First-principles data

Task: estimate the DFT-r2SCAN result for Pd5Si3 (C2/c) (remark: metallic, and in good metals electrons carry most of the heat).
Answer: B/G 3.71, longitudinal sound velocity v_L 5.14 km/s, transverse sound velocity 2.29 km/s, v_m 2.58 km/s, Debye temperature T_D 316 K and minimum lattice contribution to the thermal conductivity 0.91 W m-1 K-1

Q: What does r2SCAN+U give for SrNiRu2O8 (C2/m)?
A: The B/G is 1.99, the longitudinal sound velocity v_L is 4.01 km/s, the transverse sound velocity is 2.20 km/s, the v_m is 2.45 km/s, the Debye temperature T_D is 299 K and the minimum lattice contribution to the thermal conductivity is 0.78 W m-1 K-1.

Q: What does r2SCAN+U give for CrV3(PO4)6 (R3)?
A: The B/G is 1.36, the longitudinal sound velocity v_L is 6.45 km/s, the transverse sound velocity is 3.93 km/s, the v_m is 4.34 km/s, the Debye temperature T_D is 556 K and the minimum lattice contribution to the thermal conductivity is 1.5 W m-1 K-1.

Q: What does DFT-r2SCAN give for AgZn2GaSe4 (I-42m)?
A: The B/G is 2.59, the longitudinal sound velocity v_L is 4.15 km/s, the transverse sound velocity is 2.09 km/s, the v_m is 2.35 km/s, the Debye temperature T_D is 243 K and the minimum lattice contribution to the thermal conductivity is 0.56 W m-1 K-1.

Task: estimate the r2SCAN+rVV10 result for C10H9NO5S (P-1).
Answer: B/G 3.50, longitudinal sound velocity v_L 3.13 km/s, transverse sound velocity 1.42 km/s, v_m 1.61 km/s, Debye temperature T_D 222 K and minimum lattice contribution to the thermal conductivity 0.72 W m-1 K-1

Q: What does r2SCAN+rVV10 give for MgHg2Se3 (Imm2)?
A: The B/G is 3.74, the longitudinal sound velocity v_L is 3.28 km/s, the transverse sound velocity is 1.45 km/s, the v_m is 1.64 km/s, the Debye temperature T_D is 161 K and the minimum lattice contribution to the thermal conductivity is 0.37 W m-1 K-1.

Q: What does DFT-r2SCAN give for Sr2Pt6SiSb (C2/m) (remark: metallic, and in good metals electrons carry most of the heat)?
A: The B/G is 2.77, the longitudinal sound velocity v_L is 3.68 km/s, the transverse sound velocity is 1.82 km/s, the v_m is 2.04 km/s, the Debye temperature T_D is 218 K and the minimum lattice contribution to the thermal conductivity is 0.52 W m-1 K-1.

Q: What does DFT-r2SCAN give for 2H-SiC (P63mc)?
A: The B/G is 1.13, the longitudinal sound velocity v_L is 12.4 km/s, the transverse sound velocity is 7.90 km/s, the v_m is 8.69 km/s, the Debye temperature T_D is 1187 K and the minimum lattice contribution to the thermal conductivity is 3.3 W m-1 K-1.
When SiC (3C, F-43m) is measured, the Debye temperature is 1200 K. When SiC (phase not stated) is measured, the longitudinal speed of sound is 11.6 km/s and the transverse speed of sound is 7.2 km/s (ceramic, armour-grade tile, density 3.155 g/cm3, ultrasonic).

Q: What does DFT-r2SCAN give for Zr5Pt (Cmmm) (remark: metallic, and in good metals electrons carry most of the heat)?
A: The B/G is 3.29, the longitudinal sound velocity v_L is 4.31 km/s, the transverse sound velocity is 2.01 km/s, the v_m is 2.26 km/s, the Debye temperature T_D is 243 K and the minimum lattice contribution to the thermal conductivity is 0.60 W m-1 K-1.

Q: What does r2SCAN+U give for Zn2V3O8 (C2/m)?
A: The B/G is 3.43, the longitudinal sound velocity v_L is 6.68 km/s, the transverse sound velocity is 3.06 km/s, the v_m is 3.45 km/s, the Debye temperature T_D is 467 K and the minimum lattice contribution to the thermal conductivity is 1.5 W m-1 K-1.

Q: What does r2SCAN+rVV10 give for C26H38N6S2 (P-1)?
A: The B/G is 2.27, the longitudinal sound velocity v_L is 3.83 km/s, the transverse sound velocity is 2.02 km/s, the v_m is 2.26 km/s, the Debye temperature T_D is 327 K and the minimum lattice contribution to the thermal conductivity is 1.0 W m-1 K-1.

Task: estimate the r2SCAN+rVV10 result for Na3InS3 (C2/c).
Answer: B/G 2.48, longitudinal sound velocity v_L 4.06 km/s, transverse sound velocity 2.08 km/s, v_m 2.33 km/s, Debye temperature T_D 238 K and minimum lattice contribution to the thermal conductivity 0.54 W m-1 K-1

Task: estimate the DFT-r2SCAN result for K3V5O14 (P31m).
Answer: B/G 2.09, longitudinal sound velocity v_L 4.87 km/s, transverse sound velocity 2.63 km/s, v_m 2.94 km/s, Debye temperature T_D 355 K and minimum lattice contribution to the thermal conductivity 0.93 W m-1 K-1

Q: What does r2SCAN+rVV10 give for AgZnBi (C2/m) (remark: metallic, and in good metals electrons carry most of the heat)?
A: The B/G is 3.26, the longitudinal sound velocity v_L is 2.92 km/s, the transverse sound velocity is 1.36 km/s, the v_m is 1.53 km/s, the Debye temperature T_D is 162 K and the minimum lattice contribution to the thermal conductivity is 0.40 W m-1 K-1.

Task: estimate the DFT-r2SCAN result for Ce3MgAlS7 (P63).
Answer: B/G 1.80, longitudinal sound velocity v_L 4.85 km/s, transverse sound velocity 2.74 km/s, v_m 3.05 km/s, Debye temperature T_D 321 K and minimum lattice contribution to the thermal conductivity 0.72 W m-1 K-1

Task: estimate the DFT-r2SCAN result for Co2PdGa3 (P4/mmm) (remark: metallic, and in good metals electrons carry most of the heat).
Answer: B/G 2.55, longitudinal sound velocity v_L 5.28 km/s, transverse sound velocity 2.68 km/s, v_m 3.00 km/s, Debye temperature T_D 384 K and minimum lattice contribution to the thermal conductivity 1.1 W m-1 K-1

Task: estimate the DFT-r2SCAN result for beta-Mo2N (remark: metallic, and in good metals electrons carry most of the heat).
Answer: B/G 3.47, longitudinal sound velocity v_L 6.82 km/s, transverse sound velocity 3.11 km/s, v_m 3.51 km/s, Debye temperature T_D 457 K and minimum lattice contribution to the thermal conductivity 1.4 W m-1 K-1

Task: estimate the DFT-r2SCAN result for Cu4Zn3 (Immm) (remark: metallic, and in good metals electrons carry most of the heat).
Answer: B/G 3.42, longitudinal sound velocity v_L 4.70 km/s, transverse sound velocity 2.16 km/s, v_m 2.43 km/s, Debye temperature T_D 313 K and minimum lattice contribution to the thermal conductivity 0.94 W m-1 K-1

Task: estimate the DFT-r2SCAN result for Pt8Si2B (C2/m) (remark: metallic, and in good metals electrons carry most of the heat).
Answer: B/G 4.57, longitudinal sound velocity v_L 4.25 km/s, transverse sound velocity 1.75 km/s, v_m 1.98 km/s, Debye temperature T_D 238 K and minimum lattice contribution to the thermal conductivity 0.70 W m-1 K-1

Task: estimate the DFT-r2SCAN result for La2NiPt4Si3 (P-4m2) (remark: metallic, and in good metals electrons carry most of the heat).
Answer: B/G 4.14, longitudinal sound velocity v_L 4.28 km/s, transverse sound velocity 1.83 km/s, v_m 2.07 km/s, Debye temperature T_D 234 K and minimum lattice contribution to the thermal conductivity 0.64 W m-1 K-1

Task: estimate the DFT-r2SCAN result for Zr4BN2 (Cmcm) (remark: metallic, and in good metals electrons carry most of the heat).
Answer: B/G 1.69, longitudinal sound velocity v_L 7.29 km/s, transverse sound velocity 4.20 km/s, v_m 4.66 km/s, Debye temperature T_D 572 K and minimum lattice contribution to the thermal conductivity 1.5 W m-1 K-1

Q: What does DFT-r2SCAN give for Sc3NiPd2Al3 (P-62m) (remark: metallic, and in good metals electrons carry most of the heat)?
A: The B/G is 3.73, the longitudinal sound velocity v_L is 5.47 km/s, the transverse sound velocity is 2.43 km/s, the v_m is 2.74 km/s, the Debye temperature T_D is 318 K and the minimum lattice contribution to the thermal conductivity is 0.87 W m-1 K-1.

Q: What does DFT-r2SCAN give for ErMoB4 (Pbam)?
A: The B/G is 1.12, the longitudinal sound velocity v_L is 7.80 km/s, the transverse sound velocity is 4.98 km/s, the v_m is 5.47 km/s, the Debye temperature T_D is 746 K and the minimum lattice contribution to the thermal conductivity is 2.1 W m-1 K-1.

Task: estimate the r2SCAN+rVV10 result for InGaTe (P3m1) (remark: metallic, and in good metals electrons carry most of the heat).
Answer: B/G 1.68, longitudinal sound velocity v_L 3.15 km/s, transverse sound velocity 1.81 km/s, v_m 2.01 km/s, Debye temperature T_D 200 K and minimum lattice contribution to the thermal conductivity 0.42 W m-1 K-1

Q: What does DFT-r2SCAN give for Ca3Ga2As4 (Pnnm)?
A: The B/G is 1.50, the longitudinal sound velocity v_L is 4.74 km/s, the transverse sound velocity is 2.82 km/s, the v_m is 3.12 km/s, the Debye temperature T_D is 322 K and the minimum lattice contribution to the thermal conductivity is 0.70 W m-1 K-1.

Q: What does DFT-r2SCAN give for C14 LuTc2 (remark: metallic, and in good metals electrons carry most of the heat)?
A: The B/G is 7.28, the longitudinal sound velocity v_L is 4.39 km/s, the transverse sound velocity is 1.50 km/s, the v_m is 1.70 km/s, the Debye temperature T_D is 195 K and the minimum lattice contribution to the thermal conductivity is 0.61 W m-1 K-1.

Task: estimate the DFT-r2SCAN result for BiMgO2F (P4mm).
Answer: B/G 1.79, longitudinal sound velocity v_L 4.12 km/s, transverse sound velocity 2.33 km/s, v_m 2.59 km/s, Debye temperature T_D 319 K and minimum lattice contribution to the thermal conductivity 0.83 W m-1 K-1

Q: What does DFT-r2SCAN give for MoNiP8 (P-31c) (remark: metallic, and in good metals electrons carry most of the heat)?
A: The B/G is 1.28, the longitudinal sound velocity v_L is 8.10 km/s, the transverse sound velocity is 5.01 km/s, the v_m is 5.53 km/s, the Debye temperature T_D is 671 K and the minimum lattice contribution to the thermal conductivity is 1.7 W m-1 K-1.

Q: What does r2SCAN+rVV10 give for C10H14N4O4S (Fdd2)?
A: The B/G is 2.35, the longitudinal sound velocity v_L is 4.47 km/s, the transverse sound velocity is 2.33 km/s, the v_m is 2.60 km/s, the Debye temperature T_D is 367 K and the minimum lattice contribution to the thermal conductivity is 1.1 W m-1 K-1.

Q: What does r2SCAN+rVV10 give for Eu3As2S8 (R-3c)?
A: The B/G is 2.99, the longitudinal sound velocity v_L is 3.29 km/s, the transverse sound velocity is 1.58 km/s, the v_m is 1.78 km/s, the Debye temperature T_D is 181 K and the minimum lattice contribution to the thermal conductivity is 0.42 W m-1 K-1.

Task: estimate the DFT-r2SCAN result for Ba3Ca2Au4Zn2 (P-3m1) (remark: metallic, and in good metals electrons carry most of the heat).
Answer: B/G 3.24, longitudinal sound velocity v_L 2.71 km/s, transverse sound velocity 1.27 km/s, v_m 1.43 km/s, Debye temperature T_D 136 K and minimum lattice contribution to the thermal conductivity 0.30 W m-1 K-1

Task: estimate the r2SCAN+rVV10 result for As16Te3 (R-3m) (remark: metallic, and in good metals electrons carry most of the heat).
Answer: B/G 1.67, longitudinal sound velocity v_L 3.57 km/s, transverse sound velocity 2.06 km/s, v_m 2.28 km/s, Debye temperature T_D 238 K and minimum lattice contribution to the thermal conductivity 0.52 W m-1 K-1